Calculated properties

OFR2 gives cubic Sc3Au in Pm-3n (remark: doubtful: it includes the strain energy of another functional's geometry) an enthalpy of formation of -0.3 eV/atom.

DFT-PBEsol gives triclinic Mg4Cd2TeSe5 in P1 (-2% uniaxial strain along [001]) a low-frequency dielectric constant of 8.

DFT-r2SCAN predicts that monoclinic Ga2TaNbO8 in Cm has a direction-averaged optical dielectric constant of 4.084 and a directionally averaged long-wavelength refractive index of 2.021.

DFT-HSE06 gives rhombohedral Pb3Sn2S3Se2 in R3m (at 2 GPa) an average volume per atom of 26 Å³ per atom.

DFT (LDA) gives tetragonal Ca2IrGaN in P4/mmm an enthalpy of formation of -0.7 eV/atom.

DFT-PBEsol gives tetragonal ZnHg4Se2Te3 in I-4m2 a K0 of 47 GPa.

DFT-r2SCAN gives monoclinic RbTaSI4 in C2 an ω_max(Γ) of the simulation cell of 453.2 1/cm.

PBEsol+D3 predicts that CsK2Cu3As2 in R-3m (at 2 GPa) has an average volume per atom of 23 Å³ per atom.

EAM (force field) predicts that rhombohedral WAu4 in R-3m has a minimum optical phonon frequency ω_min at the Γ point (imaginary modes negative) of 27.20 1/cm.

DFT-PBEsol predicts that monoclinic Cu3Sn4 in C2/m (on the lattice of Au3Sn4) has an electronic density of states near the Fermi level (within about 0.2 eV) of 0.482 states/eV per atom.

DFT-PBEsol gives HfTiTaSn in P4mm a Debye temperature ΘD from the average sound velocity of 277.3 K.

HSE06+BSE predicts that monoclinic AgPbCl3 in Pm has a ground-state direct-exciton binding energy of 0.788 eV, a photon energy of the first optically allowed exciton resonance of 3.492 eV and a n at 589 nm including e–h interaction of 2.088.